* Na$_3$InCo$_2$O$_6$ [C2/m, monoclinic]: LDA+U (remark: doubtful: it includes the strain energy of another functional's geometry) ΔH$_{mix}$ relative to NaCoO$_2$ (R$\bar{3}$m) and NaInO$_2$ (R$\bar{3}$m) 61.69 meV/atom